When Ti4VGe3 in I4/mcm is calculated with PET-OMAD-S (machine-learned potential), the Voigt–Reuss–Hill shear modulus is 68.73 GPa, the Hill Young's modulus E<sub>H</sub> is 177.3 GPa, the elastic constant C<sub>11</sub> is 268.8 GPa, the elastic constant C<sub>12</sub> is 102.5 GPa, the elastic constant C<sub>13</sub> is 68.97 GPa and the elastic constant C<sub>33</sub> is 252.0 GPa.

When cubic Pt<sub>3</sub>Ru in No. 221 is calculated with PET-OMat-S (machine-learned potential), the volume per atom is 15 Å³/atom.

We ran PBEsol+DMFT on orthorhombic ordered NbSe<sub>0.5</sub>S<sub>0.5</sub> in No. 25 (Pmm2-ordered, unlike-pair fraction 25%) and found that its calculated energy gap is 0.0 eV.

We ran optB86b-vdW on monoclinic Mn<sub>3</sub>CoFe<sub>2</sub> in No. 10 and found that its DOS near E<sub>F</sub> (about ±0.4 eV) is 1.310 states/eV per atom and its maximum local spin moment is 1.166 μ_B.

We ran SevenNet-0 (machine-learned potential) on LaTiAl2O6 in P4/mmm and found that its lowest ω<sub>opt</sub>(Γ) (< 0 if imaginary) is -332.6 cm-1.

When monoclinic CuPbSbTe<sub>3</sub> in No. 11 is calculated with SG4, the volume per atom is 28 Å³/atom.

We ran AM05 on tetragonal Ni<sub>2</sub>CoFe in No. 139 (biaxially strained by -1.2% in the (001) plane) and found that its DOS near E<sub>F</sub> (about ±0.2 eV) is 0.685 states/eV per atom, its average band velocity magnitude at E<sub>F</sub> is 3.351 10⁵ m/s, its spin polarization near the Fermi level is -53.03 % and its maximum local spin moment is 2.671 μ_B.

When hexagonal Bi<sub>2</sub>VZr<sub>3</sub>Nb<sub>3</sub> in No. 189 is calculated with PET-OMat-S (machine-learned potential) (remark: without LO-TO splitting), the top zone-centre optical mode is 262 cm-1.